SrO2, (100) film, about 10 Å thick, with Se for the outermost O by PBEsol -> electron affinity 3.66 eV